First-principles data

According to LDA on r²SCAN+rVV10 geometries, an M-phase (P21/c) ZrO₂ (1̄11) film with 6 layers of metal ions and vacuum on both sides (bare, doped with 1 Mg for Zr and 1 O vacancy per 44 Å² cell, dopants in the middle layers) (remark: not checked against measurements) has a ΔE_sol for host + rock-salt MgO → Mg-doped host + monoclinic ZrO₂ of 2.080 eV per Mg and a doping-induced change in vacuum-level offset (absolute value) of 0.13 eV.